First-principles data

Ta5Ru (space group C2/m) by r²SCAN → E_form -0.22 eV/atom